First-principles data

1. Zr₃NbN₄ in R3̄m, #166: r2SCAN ρλ figure of merit along the worst transport axis 10.4 ×10⁻¹⁶ Ω m²
2. Cr₂MnRh₆ in C2/m, #12: r2SCAN ρλ figure of merit along the worst transport axis 21.1 ×10⁻¹⁶ Ω m²
3. Fe₂Ni₇ in P3̄1m, #162: r2SCAN ρλ figure of merit along the worst transport axis 10.3 ×10⁻¹⁶ Ω m², spin polarization of the current 76 %
4. V2W3Mo4 in P-3m1: r2SCAN ρλ figure of merit along the worst transport axis 9.21 ×10⁻¹⁶ Ω m²
5. Hf3Sn in P63/mmc: r2SCAN ρλ figure of merit along the worst transport axis 21.8 ×10⁻¹⁶ Ω m²
6. Sc₂MgPd₂ in Immm, #71: r2SCAN ρλ figure of merit along the worst transport axis 22.1 ×10⁻¹⁶ Ω m²
7. V6Fe7 in R-3m: r2SCAN ρλ figure of merit along the worst transport axis 19.0 ×10⁻¹⁶ Ω m², spin polarization of the current -4 %
8. Te (tellurium) in R3̄m, #166: r2SCAN+rVV10 ρλ figure of merit along the worst transport axis 7.24 ×10⁻¹⁶ Ω m²
9. Sr₃Pd₂In₉ in Immm, #71: r2SCAN ρλ figure of merit along the worst transport axis 29.7 ×10⁻¹⁶ Ω m²
10. TaNi₆Zn₅ in Cmmm, #65: r2SCAN ρλ figure of merit along the worst transport axis 48.5 ×10⁻¹⁶ Ω m²
11. SrPdPtSn₂ in I4̄m2, #119: r2SCAN ρλ figure of merit along the worst transport axis 16.1 ×10⁻¹⁶ Ω m²
12. YPd₉Ga₂ in P4/mmm, #123: r2SCAN ρλ figure of merit along the worst transport axis 19.7 ×10⁻¹⁶ Ω m²